Simulation summary

According to r2SCAN+rVV10 with HSE06 band edges, the cubic PbSe(111)/hexagonal MoS₂(0001) heterojunction has a band offset VBM(PbSe) − VBM(MoS₂) of 1.04 eV and a band offset CBM(PbSe) − CBM(MoS₂) of -0.100 eV.
At the r2SCAN+rVV10 with HSE06 band edges level, the cubic GaSb(110)/tetragonal Ba₂OTe(001) heterojunction shows a band offset VBM(GaSb) − VBM(Ba₂OTe) of 0.975 eV and a band offset CBM(GaSb) − CBM(Ba₂OTe) of -0.826 eV.